compound	case	theory	remark	result
methylated a-SiO2 (SiOCH model) with 2.8 Si-CH3 and 1.4 OH per nm²	reaction O-H* + Ru(acac)3 → O-Ru(acac)2* + Hacac (Ru(acac)3 = tris(acetylacetonato)ruthenium) at a full inhibitor layer of (dimethylamino)trimethylsilane (bound by SiMe3(NMe2) + H* → SiC3H9* + C2H7N; 0.7 per nm²), 1.45 nm² supercell	r2SCAN+rVV10	not checked against measurements; an unconfirmed saddle; one patch of a glass that a learned potential made; the slab may have a lower form	ΔE‡ relative to the separated reactants 0.69 eV
a-Si3N4 slab terminated by NH2 (4.3 nm⁻²) and NH (4.3 nm⁻²)	reaction N-H* + Ru(EtCp)2 → N-Ru(EtCp)* + EtCpH (Ru(EtCp)2 = bis(ethylcyclopentadienyl)ruthenium) at a full inhibitor layer of trichloro(propyl)silane (bound by Si(nPr)Cl3 + H* → SiC3H7Cl2* + HCl; 2.6 per nm²), less one molecule per cell,, 1.16 nm² supercell	optB88-vdW//r2SCAN+rVV10	not checked against measurements; its edge-sharing tetrahedra may be unusually reactive; one patch of a glass that a learned potential made; the slab has a lower form	ΔE‡ relative to the separated reactants 2.63 eV; transition-state energy relative to the adsorbed state 3.62 eV; shift of the transition-state energy by the inhibitor, inhibited less uninhibited surface, each at its best site 1.33 eV; reaction energy from the separated reactants to the adsorbed products 1.76 eV; ΔE, separated reactants → separated products 2.02 eV
clean Ru(0001) surface	reaction Ru(tmm)(CO)3 → Ru(tmm)(CO)2* + CO* (Ru(tmm)(CO)3 = tricarbonyl(trimethylenemethane)ruthenium) at a full inhibitor layer of benzaldehyde (bound by benzaldehyde → C7H5O* + ½ H2; 2.5 per nm²), 1.57 nm² supercell	rev-vdW-DF2//r2SCAN+rVV10	not checked against measurements; from a constrained structure, not a true saddle; other bonds change too; the inhibitors move aside, over an unknown barrier; the top may be a constrained point on the way into the layer	ΔE‡ relative to the separated reactants 2.04 eV; shift of the transition-state energy by the inhibitor, inhibited less uninhibited surface, each at its best site 5.38 eV
amorphous Al2O3 with 7.2×10¹⁴ OH/cm²	reaction [C5HF6O2]* + MoCl5 → Cl* + [C5HF6O2]MoCl4 at a full inhibitor layer of hexafluoroacetylacetone (enol) (bound by Hhfac + OH* → C5HO2F6* + H2O; 2.7 per nm²), less one molecule per cell,, 1.11 nm² supercell	optB88-vdW//r2SCAN+rVV10	not checked against measurements; from a constrained structure, not a true saddle; one patch of a glass that a learned potential made; the slab has a lower form; the true top may be higher	ΔE‡ relative to the separated reactants 0.43 eV; transition-state energy relative to the adsorbed state 1.39 eV